Calculated properties

We ran HSE06-D3(BJ)//r2SCAN+rVV10 on the reaction N-H* + TaCl5 → N-TaCl4* + HCl (first ligand exchange) on β-Si3N4(0001), surface coverage 6.0 NH2 nm⁻² and 6.0 NH nm⁻² (cell cross-section 1.50 nm² parallel to the surface) (remark: not checked against measurements) and found that its adsorption energy prior to reaction, negative for binding is -1.77 eV. When Ru on Mo's site beside an adatom of H in free-standing monolayer 2H-MoS2 is calculated with dielectric-dependent range-separated hybrid r2SCAN (remark: such values missed their lab check), the (0/+) donor level above the valence band is 1.36 eV, the (0/+) donor level below the conduction band is 1.39 eV, the absolute (+1/0) transition level (vacuum level = 0) is -5.30 eV, the (-/0) acceptor level above the valence band is 2.23 eV, the (-/0) acceptor level below the conduction band is 0.52 eV and the absolute (0/-1) transition level (vacuum level = 0) is -4.43 eV. When a C atom (bonded to 2 H, O and C; C-O 1.46 Å, C-C 1.50 Å) of intact adsorbed Si(OEt)4 on fluorinated monoclinic HfO2(-111), with 18.3 F per nm² (coverage 0.76 per nm²) is calculated with HSE06 ΔSCF on r2SCAN+rVV10 geometries (remark: its lab check passed, but had no case like this; the surface is metastable, as it has a lower form; a bond of the surface opens), the C 1s BE (vs. E_vac of the adsorbate-free surface, one-point calibration to experiment) is 292.97 eV. We ran G0W0@ωB97X-D3(BJ)//ωB97X-D3(BJ) on gaseous Cu(acac)2 (name: bis(acetylacetonato)copper) (remark: not checked against measurements) and found that its binding energy of occupied level 37 counted down from the HOMO, degenerate levels counted once is 14.8 eV, its binding energy of occupied level 38 counted down from the HOMO, degenerate levels counted once is 15.1 eV, its binding energy of occupied level 39 counted down from the HOMO, degenerate levels counted once is 15.2 eV, its binding energy of occupied level 40 counted down from the HOMO, degenerate levels counted once is 15.2 eV, its binding energy of occupied level 41 counted down from the HOMO, degenerate levels counted once is 16.0 eV and its binding energy of occupied level 42 counted down from the HOMO, degenerate levels counted once is 16.1 eV. When octafluorocyclobutane adsorbed on hydroxylated bixbyite Y2O3(111), with 3.1 bridging OH per nm² (coverage 0.52 per nm², intact) is calculated with rev-vdW-DF2//r2SCAN+rVV10 (remark: not checked against measurements), the electronic adsorption energy ΔE_ads, exothermic negative is -0.39 eV. We ran RPBE on rescaled r2SCAN geometries on the H-N pair (interstitial H and interstitial N) in Ir (space group Fm-3m) (108-site supercell, 4.12 Å apart, sharing no host neighbours, H beside 6 Ir, N beside 4 Ir) (remark: not checked against measurements) and found that its binding energy of the complex (positive if association is favoured) is 0.016 eV. When randomly placed Ru atoms on Al sites in RuAl (space group Pm-3m) (2.8 per 100 lattice sites, or 6% of the Al sites, begun with parallel moments) is calculated with r2SCAN on PBEsol geometries (remark: this functional tends to overestimate metals' moments), the density of states at the Fermi level is 0.73 states/(eV atom). When a C atom (bonded to O and 2 C) of intact adsorbed hexafluoroacetylacetone (enol) on pristine GaAs (110) facet (at a coverage of 0.74/nm²) is calculated with r2SCAN on r2SCAN+rVV10 geometries (remark: less sure, as electrons probably drifted into a level that the hole pulls down), the Bader charge on C in the core-hole state, including the charge of the hole is -0.45 e and the Bader electrons gained by the adsorbate upon core-hole creation (overestimates the charge transfer) is 0.30.